DFT results

a shorted capacitor of wurtzite Al0.67Sc0.33N (0001) between Au(111) electrodes, 8 cation planes thick, ordered alloy with zigzag chains of the rarer cation, fcc Au strained to fit the film, abrupt single-domain model
functional: r²SCAN+rVV10
remark: the same calculation in HSE06 missed its lab check; an electrode reconstructed
EC − EF at the interface that the polarisation points away from: 2.14 eV
electron SBH at the interface on the head side of the polarization vector: 1.42 eV
hole injection barrier at the electrode from which the polarization points away: 0.93 eV
hole barrier height for polarization directed toward the interface: 1.65 eV

decomposition of surface-bound RuO3 to surface-bound RuO2 and oxygen adatom on Ru(0001)
functional: rev-vdW-DF2
remark: this method missed its lab check; the saddle has no imaginary mode on a rigid slab
transition-state energy relative to the adsorbed reactant: 0.35 eV
transition-state level on the energy profile, with the gas-phase reactant as zero: -4.58 eV

perovskite SrTiO3 with 4 Y for Sr and 4 Al for Ti in 8 formula units, one quasi-random cell, stress-free, space group P1, pseudocubic axes a ≤ b ≤ c
functional: PBEsol on r²SCAN+rVV10 geometries
remark: not checked against measurements
mean Born dynamical charge of oxygen in the a direction: -2.66 e
mean Born charge of oxygen in the b direction: -2.68 e
avg. O Born effective charge (BEC, cc component): -2.61 e

interstitial H near the interface of Al2O3 on As-terminated In0.5Ga0.5As(001), 9.2 Å into the In0.5Ga0.5As from interface 1, the upper As-terminated (001) face of In0.5Ga0.5As against Al2O3, bonded to 1 As + 1 In at charge +1, bonded to 1 Ga at charge -1
functional: DFT-r2SCAN
remark: one site in one model; one charge is only metastable; the same calculation in HSE06 missed its lab check
Et − Ev (+1/0), In0.5Ga0.5As: 0.84 eV